Simulation summary

| Crystal | Symmetry | Functional | Remark | Formation energy referenced to the P4/mmm phases of K2ClI and Cs2ClI [meV/atom] |
|---|---|---|---|---|
| CsK3Cl2I2 | I4/mmm | r2SCAN | doubtful: the cell and its end members may not have kept one structure | 5.472 |